Simulation summary

Within r2SCAN-D4/SMD//B3LYP-D4, the aqueous cleavage of the Si-O bond of Si(OSiH3)2F-OSiH3 (a cluster model of SiO2) by H2PO4⁻ (3 further explicit waters, etchant at 1 mol/L, associative path) (remark: this method missed its lab check) is found to have a Gibbs energy of the reactant complex relative to the separated reactants (25 °C) of 30.6 kJ/mol, a Gibbs energy of the intermediate relative to the separated reactants (adduct, 25 °C) of 16.5 kJ/mol, a Gibbs energy of the second transition state relative to the separated reactants (Si-O breaks and H transfer, 25 °C) of 36.2 kJ/mol and a Gibbs energy of the product complex relative to the separated reactants (25 °C) of 17.9 kJ/mol.
the aqueous cleavage of the Si-O bond of Si(OSiH3)2(OH)-OSiH3 (a cluster model of SiO2) by H3PO4 with H3O⁺ (3 further explicit waters, etchant at 1 mol/L, its parts already together, associative path) was studied in LC-ωPBE-D3(BJ)/SMD//B3LYP-D4 (remark: this method missed its lab check), where its Gibbs energy of the reactant complex relative to the separated reactants (25 °C) equals 22.3 kJ/mol, its Gibbs energy of the first transition state relative to the separated reactants (Si-O forms, 25 °C) equals 51.7 kJ/mol, its Gibbs energy of the first intermediate relative to the separated reactants (adduct, 25 °C) equals 43.1 kJ/mol, its Gibbs energy of the second transition state relative to the separated reactants (H transfer, 25 °C) equals 64.8 kJ/mol, its Gibbs energy of the second intermediate relative to the separated reactants (adduct, 25 °C) equals 61.7 kJ/mol and its Gibbs energy of the third intermediate relative to the separated reactants (adduct, 25 °C) equals 56.8 kJ/mol.
Within ωB97M-V/C-PCM//B3LYP-D4, ethylenediamine-promoted aqueous Si-Si hydrolysis in Si(SiH₃)F₂-SiH₃ (Si cluster model) (3 additional explicit H₂O, etchant at 1 mol L⁻¹, associative reaction path) (remark: this method missed its lab check) is found to have a Gibbs energy of the reactant complex relative to the separated reactants (25 °C) of 20.2 kJ/mol, a Gibbs energy of the first transition state relative to the separated reactants (Si-O forms and H transfer, 25 °C) of 32.4 kJ/mol, a Gibbs energy of the first intermediate relative to the separated reactants (adduct, 25 °C) of -32.9 kJ/mol, a Gibbs energy of the second intermediate relative to the separated reactants (adduct, 25 °C) of -5.3 kJ/mol, a Gibbs energy of the third transition state relative to the separated reactants (Si-Si breaks, 25 °C) of 8.8 kJ/mol and a Gibbs energy of the third intermediate relative to the separated reactants (with the bond broken and a new group on the center, 25 °C) of -13.7 kJ/mol.
Within ωB97M-V/SMD//B3LYP-D4, the cleavage of the Si–N bond of the silicon nitride cluster model Si(NH₂)₂F-NHSiH₃ by H₃PO₄ in aqueous solution (4 additional explicit H₂O, etchant at 1 mol L⁻¹, associative reaction path) (remark: this method missed its lab check) is found to have a Gibbs energy of the reactant complex relative to the separated reactants (25 °C) of 7.4 kJ/mol, a Gibbs energy of the first transition state relative to the separated reactants (Si-O forms, 25 °C) of 7.6 kJ/mol, a Gibbs energy of the first intermediate relative to the separated reactants (adduct, 25 °C) of -34.1 kJ/mol, a Gibbs energy of the second transition state relative to the separated reactants (2 H transfers, 25 °C) of -9.9 kJ/mol, a Gibbs energy of the second intermediate relative to the separated reactants (adduct, 25 °C) of -57.9 kJ/mol and a Gibbs energy of the third transition state relative to the separated reactants (Si-O forms, 25 °C) of -35.9 kJ/mol.